- the bcc Mo(001) / Si-terminated fluorite CoSi2(001) junction, listed from the bottom up, matched at 13:9 surface cells, strained by up to 0.4%, each crystal's close-packed rows turned from the last one's by 34°: r2SCAN meta-GGA (remark: an idealized interface) areal Bader charge density of the bottom Mo 1.8 e/nm², net Bader charge per area of the upper CoSi2 -1.8 e/nm²
- bcc Mo(110) / I4/mmm Pt2Si(112) junction, listed from the bottom up, matched at 6:2 surface cells, strained by up to 2.9%, each crystal's close-packed rows turned from the last one's by 16°: r2SCAN meta-GGA (remark: an idealized interface) areal Bader charge density of the bottom Mo 3.7 e/nm², net Bader charge per area of the upper Pt2Si -3.7 e/nm²
- bcc Mo(110)–hcp Ru(0001)–bcc Mo(110) double-interface system (Ru thickness: 7 atomic layers), listed from the bottom up, matched at 14:15:14 surface cells, strained by up to 1.8%, each crystal's close-packed rows turned from the last one's by 11° then 11°: r2SCAN meta-GGA (remark: an idealized interface) areal Bader charge density of the bottom Mo 3.1 e/nm², ruthenium net Bader charge per unit area -6.3 e/nm², net Bader charge per unit area of the upper Mo 3.1 e/nm²
- heterostructure of two (110)-oriented body-centered cubic molybdenum leads separated by 4 atomic planes of (001)-oriented TaC in the rock-salt structure, listed from the bottom up, matched at 7:5:7 surface cells, strained by up to 0.8%, each crystal's close-packed rows turned from the last one's by 9° then 9°: r2SCAN meta-GGA (remark: an idealized interface) areal Bader charge density of the bottom Mo 1.9 e/nm², net charge per unit area of the TaC from Bader analysis -3.9 e/nm², net Bader charge per unit area of the upper Mo 1.9 e/nm²
- bcc Mo(001) / fcc Rh(001) junction, listed from the bottom up, matched at 10:13 surface cells, strained by up to 1.4%, each crystal's close-packed rows turned from the last one's by 15°: r2SCAN meta-GGA (remark: an idealized interface) areal Bader charge density of the bottom Mo 6.0 e/nm², net Bader charge per unit area of the upper Rh -6.0 e/nm²
- bcc Mo(110) / Ca-terminated CrB-type CaSi(010) junction, listed from the bottom up, matched at 15:6 surface cells, strained by up to 0.5%, each crystal's close-packed rows turned from the last one's by 19°: r2SCAN meta-GGA (remark: an idealized interface; a lower structure may exist) areal Bader charge density of the bottom Mo -0.9 e/nm², net Bader charge per area of the upper CaSi 0.9 e/nm²
- bcc Mo(110) / fluorite PtAl2(110) junction, listed from the bottom up, matched at 14:4 surface cells, strained by up to 2.5%, each crystal's close-packed rows turned from the last one's by 14°: r2SCAN meta-GGA (remark: an idealized interface) areal Bader charge density of the bottom Mo -1.0 e/nm², net Bader charge per area of the upper PtAl2 1.0 e/nm²